A (110)-oriented surface of fcc calcium (17.4 Å thick) was studied in PBE, where its density of states within about 0.2 eV of the Fermi level equals 1.339 states/eV per atom.
Within LDA, ordered PdSn0.5Ge0.5 (space group Pmn2_1) is found to have a volume of 17 Å³/atom.